Simulation summary

At the r2SCAN meta-GGA level, N on O's site in amorphous In-Ga oxide (In:Ga = 3:1) (at an O site originally bonded to In at 2.14 Å, In at 2.19 Å, In at 2.28 Å) (remark: a learned potential made the glass; not checked against measurements, and a related check on crystals missed; the RPA puts such levels lower in energy; one site in one model) shows a transition level below conduction band (+1/-1) of 0.23 eV. At the DD-PBE0 level, an O vacancy with two H inside, in amorphous InGaZnO (cation ratio In:Ga:Zn = 3:2:1) (mean value over the sites) (remark: a learned potential made the glass; not checked against measurements) shows a transition level below conduction band (+2/0) of -0.38 eV and a transition level below conduction band (+2/0, after any downhill hop at each charge) of -0.32 eV. According to HSE06 hybrid DFT, chlorine substituting for oxygen in amorphous indium gallium zinc oxide (In:Ga:Zn = 1:1:2) (O position, pre-defect bond distances (Å): 2.04 (In), 2.07 (Zn), 2.10 (Zn), 2.17 (In)) (remark: a learned potential made the glass; not checked against measurements; one site in one model; includes a lasting rearrangement of the glass) has a transition level below conduction band (+1/-1) of -0.40 eV. According to HSE06 hybrid DFT, H_i in low-density a-InGaZnO₄ (ρ = 5.24 g/cm³) (168-atom cell, configuration 7) (remark: a learned potential made the glass; not checked against measurements; the RPA puts such levels lower in energy) has a transition level below conduction band (+1/-1, between each charge's most stable site, counting only the hydride at -1) of -0.71 eV and a transition level below conduction band (+1/-1, between each charge's most stable site) of -0.10 eV. At the r2SCAN meta-GGA level, N on O's site in amorphous In-Ga-Zn oxide (In:Ga:Zn = 1:4:1) (at an O site originally bonded to Ga at 1.80 Å, Ga at 1.81 Å, Ga at 2.03 Å) (remark: a learned potential made the glass; not checked against measurements, and a related check on crystals missed; the RPA puts such levels lower in energy; one site in one model; includes a lasting rearrangement of the glass) shows a transition level below conduction band (+1/-1) of 0.46 eV. According to HSE06 hybrid DFT, vacant O site in amorphous In–Ga–Zn oxide (In:Ga:Zn = 2:1:1) (171-atom cell, configuration 3) (remark: a learned potential made the glass; not checked against measurements; the RPA puts such levels lower in energy) has a transition level below conduction band (+2/0, between each charge's most stable site) of -0.33 eV. At the r2SCAN meta-GGA level, F_O in a-Ga₂O₃ (mean value over the sites) (remark: a learned potential made the glass; not checked against measurements) shows a transition level below conduction band (+1/-1) of -0.22 eV. According to r2SCAN meta-GGA, nitrogen substituting for oxygen in amorphous indium gallium zinc oxide (In:Ga:Zn = 3:1:2) (on a fourfold-coordinated O site with In neighbors at 2.08, 2.16, 2.20 and 2.28 Å in the defect-free host) (remark: a learned potential made the glass; not checked against measurements, and a related check on crystals missed; the RPA puts such levels lower in energy; one site in one model) has a transition level below conduction band (+1/-1) of 0.90 eV. According to HSE06 hybrid DFT, O_i in a-In-Zn-O (In:Zn = 1:3) (at a site where it rests at charge 0 as a peroxide ion, with O bonded to Zn at 2.06 Å, Zn at 2.06 Å, In at 2.40 Å, and O bonded to Zn at 1.96 Å, Zn at 2.16 Å, Zn at 2.24 Å) (remark: a learned potential made the glass; not checked against measurements, and a related check on crystals missed; a single hole may be bound too weakly; one site in one model; a lower form of another sort isn't counted) has a transition level below conduction band (0/-1) of -0.34 eV and a transition level above valence band (0/-1) of 2.48 eV. According to HSE06 (relaxed in HSE06), Cl on O's site in amorphous In-Ga-Zn oxide (In:Ga:Zn = 1:3:2) (at an O site originally bonded to Ga at 1.89 Å, Zn at 1.99 Å, Zn at 1.99 Å, Zn at 2.00 Å) (remark: a learned potential made the glass; not checked against measurements; one site in one model; the ion has left its site, so it's more like an interstitial near a neutral vacancy; includes a lasting rearrangement of the glass) has a transition level below conduction band (+1/-1) of -0.68 eV. According to HISS, nitrogen substituting for oxygen in amorphous indium gallium zinc oxide (In:Ga:Zn = 4:2:3) (O site originally coordinated by Ga (1.85 Å), Zn (1.87 Å) and In (2.14 Å)) (remark: a learned potential made the glass; not checked against measurements, and a related check on crystals missed; a single hole may be bound too weakly; one site in one model) has a transition level below conduction band (+1/0) of 1.35 eV, a transition level below conduction band (0/-1) of 0.70 eV, a transition level above valence band (+1/0) of 1.63 eV and a transition level above valence band (0/-1) of 2.28 eV. According to dielectric-dependent range-separated hybrid r2SCAN, substitutional Si on the B site next to V_N in suspended monolayer h-BN (remark: the conduction band edge is a weakly bound state; a charge is only barely stable; such values missed their lab check) has a transition level below conduction band (+2/+1) of 7.67 eV. At the HSE06 (relaxed in HSE06) level, fluorine substituting for oxygen in amorphous indium gallium zinc oxide (In:Ga:Zn = 3:1:1) (O site, first coordination shell in the undefected structure: 2 Ga (1.85, 1.95 Å) + 1 In (2.16 Å)) (remark: a learned potential made the glass; not checked against measurements; one site in one model) shows a transition level below conduction band (+1/-1) of -1.52 eV. According to HISS, H_i in a-In-Ga-Zn-O (In:Ga:Zn = 2:1:2) (mean value over the sites) (remark: a learned potential made the glass; not checked against measurements; some of its traps are shallow in r2SCAN, and may ionise in a larger cell) has a transition level below conduction band (+1/-1) of -0.53 eV and a transition level below conduction band (+1/-1, after any downhill hop at each charge) of -0.53 eV. According to HSE06 (relaxed in HSE06), N_O in a-In₂O₃ (O site, first coordination shell in the undefected structure: 3 In at 2.09, 2.10, 2.17 Å) (remark: a learned potential made the glass; not checked against measurements, and a related check on crystals missed; one site in one model) has a transition level below conduction band (+1/0) of 1.08 eV, a transition level below conduction band (0/-1) of -0.28 eV, a transition level above valence band (+1/-1) of 1.61 eV, a transition level above valence band (+1/0) of 0.94 eV and a transition level above valence band (0/-1) of 2.29 eV. According to HSE06 hybrid DFT, a hole-induced peroxide defect (self-trapped holes, net charge +2) in amorphous In-Ga-Zn oxide of atomic ratio In:Ga:Zn = 1:2:1 (on atoms up to a few Å from a valence-band-edge O atom initially bound to Zn (1.89 Å), Zn (1.92 Å) and Zn (1.94 Å)) (remark: a learned potential made the glass; not checked against measurements, and a related check on crystals missed; one site in one model; includes a lasting rearrangement of the glass) has a transition level below conduction band (+2/0) of 2.03 eV and a transition level above valence band (+2/0) of 0.78 eV. According to HSE06 (relaxed in HSE06), vacant O site in amorphous In–Ga–Zn oxide (In:Ga:Zn = 1:3:6) (mean value over the sites) (remark: a learned potential made the glass; not checked against measurements; the RPA puts such levels lower in energy; some of its traps are shallow in r2SCAN, and may ionise in a larger cell) has a transition level below conduction band (+2/0) of 0.13 eV, a transition level below conduction band (+2/0, after any downhill hop at each charge) of 0.05 eV and a transition level below conduction band (+2/0, with both charges kept at one site) of 0.27 eV. According to HISS, an O vacancy holding two H in amorphous In-Zn oxide (In:Zn = 1:2) (mean value over the sites) (remark: a learned potential made the glass; not checked against measurements) has a transition level below conduction band (+2/0) of -0.41 eV and a transition level below conduction band (+2/0, after any downhill hop at each charge) of -0.39 eV. According to HSE06 hybrid DFT, O-site N in amorphous In-Zn mixed oxide ([In]:[Zn] = 1:5) (O site originally coordinated by Zn (1.94 Å) and two In (2.09 and 2.25 Å)) (remark: a learned potential made the glass; not checked against measurements, and a related check on crystals missed; a single hole may be bound too weakly; one site in one model; may include the glass's own relaxation) has a transition level below conduction band (+1/0) of -0.13 eV, a transition level below conduction band (0/-1) of 0.73 eV, a transition level above valence band (+1/0) of 2.25 eV and a transition level above valence band (0/-1) of 1.39 eV. At the r2SCAN meta-GGA level, self-trapped holes (peroxide, charge state +2) in amorphous In-Ga-O (In:Ga = 1:5) (on atoms within a few angstroms of one oxygen site at the valence band top, originally bonded to gallium at 1.81 and 1.98 Å and indium at 2.07 Å) (remark: a learned potential made the glass; not checked against measurements, and a related check on crystals missed; one site in one model) shows a transition level below conduction band (+2/0) of 2.01 eV and a transition level above valence band (+2/0) of 0.05 eV. According to HSE06 (relaxed in HSE06), O-site F in amorphous Ga-Zn mixed oxide ([Ga]:[Zn] = 5:1) (O site, first coordination shell in the undefected structure: 2 Ga (1.80, 1.83 Å) + 1 Zn (2.03 Å)) (remark: a learned potential made the glass; not checked against measurements; one site in one model; the ion has left its site, so it's more like an interstitial near a neutral vacancy) has a transition level below conduction band (+1/-1) of -0.02 eV. According to HSE06 hybrid DFT, amorphous In-Zn-O (In:Zn = 2:1) containing one interstitial O₂ molecule (at a void-edge site hosting molecular O₂ (S = 1) at q = 0, neither O coordinated to a metal) (remark: a learned potential made the glass; not checked against measurements, and a related check on crystals missed; one site in one model) has a transition level below conduction band (0/-2) of 0.13 eV, a transition level below conduction band (0/-1) of 0.59 eV and a transition level below conduction band (-1/-2) of -0.34 eV. According to HISS, N on O's site in amorphous In-Ga-Zn oxide (In:Ga:Zn = 1:1:4) (at an O site originally bonded to Zn at 1.94 Å, Zn at 1.99 Å, Zn at 2.01 Å, Zn at 2.02 Å) (remark: a learned potential made the glass; not checked against measurements, and a related check on crystals missed; a single hole may be bound too weakly; one site in one model; may include the glass's own relaxation) has a transition level below conduction band (0/-1) of 1.05 eV and a transition level above valence band (0/-1) of 2.25 eV. At the HISS level, an O vacancy holding two H in amorphous In-Ga oxide (In:Ga = 1:1) (mean over sites) (remark: a learned potential made the glass; not checked against measurements) shows a transition level below conduction band (+2/0) of -0.07 eV and a transition level below conduction band (+2/0, after any downhill hop at each charge) of -0.04 eV.